Simulation summary

| crystal | space group | theory | remark | bulk-to-shear modulus ratio | compressional wave velocity [km s⁻¹] | transverse acoustic velocity [km s⁻¹] | Debye sound velocity vD [km s⁻¹] | θD [K] | minimum lattice thermal conductivity [W/mK] |
|---|---|---|---|---|---|---|---|---|---|
| MgAu2 | I4/mmm, tetragonal | r2SCAN | metallic, and in good metals electrons carry most of the heat | 4.87 | 3.23 | 1.29 | 1.47 | 168 | 0.48 |
| Ba2SrSb2 | P21/c, monoclinic | r2SCAN+rVV10 | - | 3.21 | 2.85 | 1.34 | 1.51 | 127 | 0.25 |